Computed values

According to PBEsol, Pt2Ni3CuAl6 (Cm) has a D(E) averaged from about 0.4 eV below to about 0.4 eV above EF of 0.311 states/eV per atom.
According to HISS, a (100)-oriented Fe2CoPt surface (I-4m2) (7.2-Å-thick slab) (remark: doubtful: the cells may be in different spin or electronic states, so their differences needn't come from the stated change) has a D(E) averaged from about 0.2 eV below to about 0.2 eV above EF of 0.204 states/eV per atom, a spin polarization near the Fermi level of 1.74 % and a largest single-site spin moment (m_max) of 3.429 μB.